compound, space group, case, theory, remark, result
SiO₂/Si₀.₅Ge₀.₅(001) interface with the Si₀.₅Ge₀.₅ strained to Si, -, "Si dangling bond (backed by two Si and one Ge, a centre of the Pb family) near the interface, 0.9 Å into the Si0.5Ge0.5 from interface 1, total charge 0, reaction: Si-H + H2O → Si-OH + H2", r²SCAN + transition-state theory with a kT/h prefactor, one path at one site in one model; not checked against measurements, base-10 logarithm of the reverse rate constant (s⁻¹) including zero-point energy at 125 °C -10.3; base-10 logarithm of the reverse rate constant (s⁻¹) including zero-point energy at 400 °C -0.6
"thermal ALD of Cu on Cu(111) from [Cu(iPr-amd)]2, then (CH₃)₂NNH₂", -, "doses: 10 Pa for 2 s then 100 Pa for 10 s, with 5 s purges, iPr-amd: N,N'-diisopropylacetamidinate", a mean-field microkinetic model on RPBE//rev-vdW-DF2 (worse than guessing on published processes), "this model missed its lab check; the precursor already loosens a ligand as it lands; the model has no sink for the precursor's carbon, so any that stays limits growth; no growth of Cu; that may be false, as this functional puts deposition too far uphill", net growth per cycle (GPC) of Cu at 100 °C 0.00 atoms/nm²; net growth per cycle (GPC) of Cu at 200 °C 0.00 atoms/nm²; net growth per cycle (GPC) of Cu at 300 °C 0.00 atoms/nm²
"vacancy-compensated Nd-doped Pca2₁ HfO₂, Nd on 6.25% of cation sites and vacancies on 1.56% of O sites", -, "(111) film at +2% biaxial strain, one quasi-random Hf30Nd2O63 cell, uniform polarization reversal with the polar and spacer layers swapping roles", r2SCAN meta-GGA, not checked against measurements, "energy offset of the reversed-polarization state from the starting state, without dopant migration 11.2 meV per formula unit; ferroelectric polarization P_s along c, half of the total reversal 2P_s 38.2 μC/cm²"
bare TiN(100), -, "C atom (in C4H10O3P; bonded to 3 H and C) of reacted BuPO3H2 (split into C4H10O3P (on Ti) and H (on Ti)), coverage 0.56 per nm²", r²SCAN ΔSCF on r²SCAN+rVV10 geometries, not checked against measurements; other products may be lower, "initial-state part of the C 1s shift (relative to C bonded to 3 H and C in gaseous BuPO3H2, after adding the adsorbate-free surface's work function) -0.68 eV"
hafnium diboride (HfB₂), P6/mmm, "Mo diffusion by exchange with a vacancy, on Hf's site, paired with a vacancy of Hf, rich limits set by the pure elements or spontaneous vacancies, ignoring other compounds", PBEsol on r²SCAN geometries, the same calculation in r2SCAN missed its lab check; may not be converged with the cell's size; a lower path may be missing; diffusion in real samples may be far faster, "activation energy of diffusion with equilibrium vacancies, Hf-rich 11.44 eV; activation energy of diffusion with equilibrium vacancies, B-rich 8.20 eV"
"aniline adsorbed on AlN(10-10), with one F on each top Al and one H on each top N", -, "coverage 1.08 per nm², intact", r²SCAN+rVV10, not checked against measurements, "adsorption energy, defined as E(adsorbate/surface) − E(surface) − E(free adsorbate) -0.87 eV"
zinc blende gallium monoarsenide, F4̄3m, "defect pair of As on the Ga site and Mg at the Ga position, charge +1, atom: Mg with 4 As at 2.52 to 2.59 Å, part of the defect", r²SCAN ΔSCF, "such values missed their lab check, which had only other elements; one k-point can split like atoms by about 0.3 eV; the frozen core may make Mg's shifts 10 to 20% too large", Mg 2p core-level binding energy shift relative to substitutional Mg on the Ga site in charge state -1 0.54 eV; initial-state Mg 2p binding-energy shift with respect to the Mg_Ga defect with charge -1 0.54 eV; core-hole screening contribution to the Mg 2p binding-energy shift with respect to substitutional Mg_Ga with charge -1 0.00 eV
shorted MFM stack of RuAl(110)/o-Hf₀.₅Zr₀.₅O₂(001) (Pca21)/RuAl(110), -, "8 cation planes thick, ordered alloy, CsCl-type RuAl strained to fit the film, abrupt single-domain model, polarization counted from cubic fluorite", TASK on r²SCAN+rVV10 geometries, the same calculation in r2SCAN+rVV10 missed its lab check; includes any change in the interface's bonding, electron barrier with polarization pointing away from the electrode minus that with it pointing toward the electrode -0.04 eV
amorphous indium gallium zinc oxide with an atomic ratio of In:Ga:Zn = 2:1:3, -, "O atom (neighbours Zn at 1.94 Å (which has 5 O), Zn at 1.94 Å (4 O), In at 2.15 Å (6 O), In at 2.28 Å (5 O)), defect-free, quenched sample 4", LAK ΔSCF on r²SCAN geometries, not checked against measurements; a learned potential made the glass, O 1s XPS binding energy shift vs. the mean over O atoms in the defect-free film -0.02 eV
2H-molybdenum(IV) selenide, -, I at the Se position, HSE06 hybrid DFT, this method missed its lab check, highest stable charge state 1 e
Ru(0001) surface with a 1/4 ML p(2×2) oxygen adlayer in hcp hollow sites, -, "C atom (bonded to 2 H, N and C; C-N 1.40 Å, C-C 1.52 Å; one of 3 alike) of intact adsorbed Hf(NEt2)4, coverage 0.57 per nm²", RPBE ΔSCF on r²SCAN+rVV10 geometries, not checked against measurements, "core-level C 1s binding-energy shift (relative to C bonded to 2 H, N and C in gaseous Hf(NEt2)4, a mean over 8 such atoms, after adding the adsorbate-free surface's work function) -0.44 eV"
interstitial H in amorphous In-Mg-O with an In/Mg atomic ratio of 5/1, -, 145-atom sample no. 3, DD-PBE0, a learned potential made the glass; not checked against measurements, charge transition level ε(+1/-1) below the CBM using the lowest-energy site of each charge state (-1 state restricted to the hydride) -1.04 eV; E_C − ε(+1/-1) with each charge state at its lowest-energy site -0.75 eV
"near-interfacial V_O in an amorphous SiO₂/InGaZnO₄ bilayer, both layers amorphous", -, 2.2 Å into the amorphous InGaZnO4 from interface 2, TASK, one site in one model; the glass itself may hold the carrier; includes a wider rearrangement of the stack; an unsure charge correction; a lower structure may be missing; the same calculation in HSE06 missed its lab check, "ε(+2/0) − E_VBM, a-InGaZnO₄ 1.91 eV"
zinc blende indium monophosphide, -, "defect pair of O at the P position and Si at the In position, charge +1, spin 1/2, about Cs symmetry, nucleus: In with 4 P at 2.55 to 2.58 Å, 4.17 Å from the atom with the most spin, mean of 2 alike", r²SCAN on HSE06 geometries, this charge is never the stable one; the isotropic part lacks core polarization; in a test radical the isotropic part was over 25% off the all-electron value, isotropic hyperfine coupling constant a_iso for ¹¹⁵In 53.6 MHz; b(¹¹⁵In) (A∥ = a + 2b) 3.69 MHz
α-Al2O3, R-3c, "Ca on Al's site next to a vacancy of O, charge 0, spin 1/2, about C1 symmetry, nucleus: Al with 5 O at 1.83 to 1.96 Å, with the most spin", HSE06 hybrid DFT, "the sign means little, as η is near 1", ²⁷Al quadrupolar coupling constant 2.95 MHz; EFG asymmetry parameter η 0.93
silicon (100)-(2×1) with a single chlorine on each dimer atom, -, "etch step (*Si)SiCl3 + *Si-Cl → *Si-*Si + SiCl4(g) (SiCl4 leaving, with a neighbour's Cl; once the site has reacted with 2 Cl2), 1.18 nm² cell", RPBE//r²SCAN+rVV10, not checked against measurements; includes the strain of a crowded layer; the atom is taken from another neighbour than the equation's, "ΔE to separated products, best site found -3.35 eV"
bilayer of GaSe-type Ga2SSe (Se-Ga-Ga-S from the bottom) on SnS2 with its upper layer shifted 5/12 of the cell's long diagonal from AbC CaaC stacking, -, "sites lettered from the bottom, anions in capitals, strained to a common lattice, AbC AbbA is at 1/3", r²SCAN+rVV10, not checked against measurements, energy relative to AbC AbbA stacking 7.82 meV per unit cell; d_int (distance between the layers' facing atomic planes) 3.259 angstrom; electrostatic potential offset between vacuum plateaus (top minus bottom) -172.7 mV
interstitial-type O defect near the boundary of non-crystalline HfO₂ on non-crystalline Al₂O₃, -, "4.4 Å into the amorphous HfO2 from interface 2, bonded to 1 Hf + 2 O at charge +2, bonded to 3 Hf at charge -2", r2SCAN meta-GGA, one site in one model; not converged with the cell's size; the same calculation in HSE06 missed its lab check, effective correlation energy U_eff at charge state 0 0.88 eV; effective correlation energy U_eff at charge state -1 -0.78 eV
Mo(110)-(2×1) with 0.5 ML of O in threefold hollow sites, -, "Cl atom (bonded to 3 Mo of the surface) of reacted WCl5 (split into Cl4W (on Mo and O) and Cl (on Mo)), coverage 0.89 per nm²", r²SCAN ΔSCF on r²SCAN+rVV10 geometries, "its lab check passed, but had no case like this; other products may be lower", Cl 2p3/2 core-level binding energy relative to E_F (calibrated against one experimental peak) 198.87 eV
"thermal ALD of CoAl on Al/Co-terminated CoAl(110) from Co(EtCp)2, then AlH3(N(CH3)3)", -, "doses: 10 Pa for 2 s then 100 Pa for 10 s, with 5 s purges", a mean-field microkinetic model on r²SCAN+rVV10//rev-vdW-DF2 (worse than guessing on published processes), "this model missed its lab check; the model has no sink for the precursor's carbon, so any that stays limits growth; the slab's lower magnetic state isn't used; the cycles deposit an excess of the co-reactant's metal, with solid AlN favoured; the co-reactant alone keeps depositing its own metal", net growth per cycle (GPC) of Co at 100 °C 0.00 atoms/nm²; net growth per cycle (GPC) of Al at 300 °C 17000 atoms/nm²; net growth per cycle (GPC) of Co at 300 °C 0.00 atoms/nm²
monoclinic HfO2, P21/c, "Ca on Hf's site next to interstitial H, charge 0, spin 1/2, about C1 symmetry, nucleus: Hf with 7 O at 2.07 to 2.16 Å, 2.07 Å from the atom with the most spin", HSE06 hybrid DFT, this charge is never the stable one, ∫(ρ↑ − ρ↓) dV over the atom's Voronoi cell -0.018 electrons; s-orbital spin population in the atom's PAW sphere -0.001 electrons; integrated p spin density inside the atomic PAW sphere -0.001 electrons; d contribution to the site's PAW-sphere spin magnetisation -0.018 electrons
elementary step SiICH₂CHCH₂* → CH₂CHCH₂* + SiI* on CoSi₂(110) with mixed Co/Si termination, -, -, harmonic transition-state theory on optB88-vdW//rev-vdW-DF2, the same calculation in rev-vdW-DF2 missed its lab check on barriers; the surface itself rearranges, log10 of the forward rate constant in s⁻¹ at 200 °C 1.7; log10 of the forward rate constant in s⁻¹ at 300 °C 3.7; log10 of the forward rate constant in s⁻¹ at 400 °C 5.1
hafnium on the gallium site near the interface of a-HfO₂ on a-InGa₃Zn₂O₈, -, "2.8 Å into the amorphous InGa3Zn2O8 from interface 1, at a site bonded to 4 O", TASK, one site in one model; shallow levels aren't counted; includes a wider rearrangement of the stack, charge state stable throughout the band gap of amorphous InGa₃Zn₂O₈ 1 e
"aqueous cleavage of the Ga-O bond of Ga(OH)2(H2O)-OZn(OH)(H2O)2 (a cluster model of an oxide of In, Ga, Zn or Sn, such as IGZO or ITO) by H2O2 (keeping its O-O bond)", -, "3 further explicit waters, etchant at 1 mol/L, a path on which the metal first binds the new group", r²SCAN-D4/SMD//B3LYP-D4, "this method missed its lab check; includes the metal's uptake of water; the metal may hold too few waters; forms with a further bridge, which can be much lower, were left out", "Gibbs free energy of association of the separated reactants into the reactant complex at 25 °C -22.0 kJ/mol; relative Gibbs energy of TS1 (Ga-O bond forming and H transfer, 25 °C, separated reactants taken as zero) -10.1 kJ/mol; free energy at 25 °C of the intermediate with the bond unbroken and a new non-aqua ligand on the metal centre, relative to the isolated reactants -11.4 kJ/mol; relative free energy of TS2 at 25 °C (Ga-O cleavage, separated reactants taken as zero) 14.7 kJ/mol"
reaction SiH3CH3* → CH3* + SiH3* on Ru/Si-terminated CsCl-type RuSi(110) precovered with 13.4 O per nm², -, 0.97 nm² cell, harmonic transition-state theory on rev-vdW-DF2, "this method missed its lab check on clean surfaces' barriers; the surface itself rearranges; the layer rearranges into a lower form than its reference; it may split as it lands; the layer has a lower arrangement that the search missed; counts from the reactant's rearranged layer; the top may be too high, as its layer is in a higher form than the reactant's; may include a further rebuilding of the surface", log10 of the forward rate constant in s⁻¹ at 200 °C -30.3; log10 of the forward rate constant in s⁻¹ at 300 °C -23.2; log10 of the forward rate constant in s⁻¹ at 400 °C -18.2
zirconium(III) nitride (ZrN), Fm3̄m, "unsupported Ø 1.07 nm nanowire with [110] axial orientation, made, 24 atoms per repeat, as Zr12N12", r2SCAN meta-GGA, -, N_broken/N_bulk for bonds no longer than 2.75 Å in the ideal cut 21 %; ratio of undercoordinated to total atoms N_uc/N_tot for the ideal bulk truncation 58 %
"slab model of the orthorhombic Pca21 ZrO₂ (011) surface (free-standing, 8 cation layers)", -, "polar axis c, with 2 H2O taken up on each face per 38 Å² cell", PBEsol on r²SCAN+rVV10 geometries, the same calculation in r2SCAN+rVV10 missed its lab check; includes the effect of the field from its faces' net charge; the bare film is only metastable; it may have no barrier to the lower form; only metastable, ΔE_ads per H₂O vs. the bare slab (exothermic if negative) -1.523 eV
bare wurtzite ZnO(10-10), -, "C atom (in C9H21O3Ti; bonded to H, O and 2 C; C-O 1.44 Å, C-C 1.51 to 1.52 Å; one of 2 alike) of the adsorbed product of the step Ti(OiPr)4 → Ti(OiPr)3* + OiPr*, coverage 0.75 per nm²", HSE06 ΔSCF on r²SCAN+rVV10 geometries, not checked against measurements; the product may have lower forms, "core-level C 1s binding-energy shift (relative to C bonded to H, O and 2 C in gaseous Ti(OiPr)4) -0.33 eV"
hydroxylated (101) face of α-cristobalite (SiO₂) bearing 4.9 Q³ silanols per nm², -, "etch step (*CH2)2(*O)SiF + CH3F(g) → (*CH2)2SiF2 + *OCH3 (CH3F breaking the Si-O back bond; CH2 in place of two of the site's O neighbours), 1.63 nm² cell", r²SCAN+rVV10, -, "zero-point energy difference, product minus isolated reactants 0.12 eV"
the gas-phase ligand exchange Si(CH3)(OCH3)3 + Al(CH3)3 → Si(CH3)2(OCH3)2 + Al(CH3O)(CH3)2, -, -, PW6B95-D3(BJ)//ωB97X-D3(BJ), not checked against measurements, activation enthalpy at 298 K relative to the separated reactants on the singlet surface 20.4 kJ/mol
amorphous In-Zn oxide (In:Zn = 5:1), -, "O atom (bonded to 3 In; 3.84 Å from the defect) at an O vacancy holding two H (charge 0; as two H on metals; the missing O was bonded to 2 In and 1 Zn; nearest metals Zn at 1.9 Å, In at 2.2 Å, In at 2.4 Å, Zn at 3.2 Å and In at 3.4 Å)", HSE06 on r²SCAN geometries, such values missed their lab check; a learned potential made the glass; the structure isn't a minimum in HSE06, ¹⁷O quadrupole coupling C_Q (eQV_zz/h) 5.91 MHz
amorphous oxide of Ga and Zn in the atomic ratio 1:1, -, "Zn atom (bonded to 4 O; 3.55 Å from the defect) at an O vacancy (charge +2; the missing O was bonded to 4 Zn; nearest metals Zn at 1.8 Å, Zn at 2.1 Å, Zn at 2.4 Å, Zn at 2.5 Å and Ga at 3.0 Å)", LAK on r²SCAN geometries, such values missed their lab check; a learned potential made the glass, C_Q (e²qQ/h) of ⁶⁷Zn 22.1 MHz